DFT results

We ran r²SCAN on KBe2BO3F2 in R32 (at 5 GPa) and found that its electron effective mass m* is 0.57 m0. We ran PBEsol+D3(BJ) on orthorhombic Hg1 Se2 Te2 Zn3 in Pmm2, No. 25 (uniaxial [100] strain of +0.5%) and found that its electron effective mass m* is 0.04 m0. We ran optB86b-vdW on tetragonal Ge1 O4 Zr1 in P4̄m2, No. 115 and found that its electron effective mass m* is 0.26 m0. We ran LDA on trigonal indium scandium nitride (InScN₂) in P3m1, No. 156 and found that its electron effective mass m* is 0.21 m0. When monoclinic Mg4 S3 Te1 in Cm, No. 8 (at 4 gigapascals) is calculated with PBE, the electron effective mass m* is 0.27 m0. We ran PBE on orthorhombic magnesium chromium oxide (MgCr₂O₄) in Cmc2₁, No. 36 and found that its electron effective mass m* is 2.03 m0. We ran PBEsol on cubic perovskite SrSnO₃ and found that its electron effective mass m* is 0.20 m0. We ran LDA on cubic BaCl2 in Fm-3m (-0.75% uniaxial strain along [001]) (remark: doubtful) and found that its electron effective mass m* is 0.84 m0. When monoclinic Br2 Cl3 F3 in Cm, No. 8 is calculated with r2SCAN+D4 (remark: doubtful), the electron effective mass m* is 1.00 m0. We ran LAK on HfO2 in Pca21 (+4.5% shear strain between [100] and [010]) and found that its electron effective mass m* is 1.93 m0. When hexagonal Al1 Ba1 Br2 Ga1 O3 in P6̄2c, No. 190 is calculated with PBEsol, the electron effective mass m* is 0.33 m0. We ran rev-vdW-DF2 on BaSrTi2O6 in Amm2 and found that its electron effective mass m* is 0.63 m0. When monoclinic scandium yttrium aluminum nitride (Sc₃Y₂Al₃N₈) in Cm, No. 8 is calculated with r²SCAN, the electron effective mass m* is 0.49 m0. We ran PBE+D3(BJ) on HfF2I2 in Cmmm (at 1 GPa) (remark: doubtful) and found that its electron effective mass m* is 1.13 m0. We ran r²SCAN on hexagonal C1 F1 Na1 O3 Zn1 in P6̄m2, No. 187 and found that its electron effective mass m* is 0.45 m0. We ran PBEsol on Cd4TeS3 in P-43m (+1.6% uniaxial strain along [111]) and found that its electron effective mass m* is 0.08 m0. We ran PBE+D3(BJ) on cubic sodium cadmium telluride (Na₂Cd₃Te₄) in P4̄3m, No. 215 and found that its electron effective mass m* is 0.11 m0. When orthorhombic bismuth tantalum oxide (BiTaO₄) in Cmmm, No. 65 is calculated with mBJ (remark: doubtful), the electron effective mass m* is 0.43 m0. We ran PBEsol on trigonal magnesium zinc oxide (Mg₅ZnO₆) in P3̄m1, No. 164 and found that its electron effective mass m* is 0.38 m0. When trigonal Al1 As1 Ga2 Sb2 in P3m1, No. 156 is calculated with PBE+D3(BJ) (remark: doubtful: the gap is so narrow that the bands may be inverted), the electron effective mass m* is 0.05 m0. When matlockite (PbFCl) in P4/nmm, No. 129 is calculated with SCAN, the electron effective mass m* is 0.46 m0. We ran rev-vdW-DF2 on monoclinic Ge3 Se4 Sn1 in Cm, No. 8 and found that its electron effective mass m* is 0.23 m0. When orthorhombic Al6 N1 P5 in C222, No. 21 is calculated with PBEsol (remark: doubtful), the electron effective mass m* is 0.28 m0. When rhombohedral indium gallium nitride (InGa₅N₆) in R3, No. 146 (-0.8% isotropic strain within the (112̄0) plane) is calculated with GLLB-SC, the electron effective mass m* is 0.16 m0.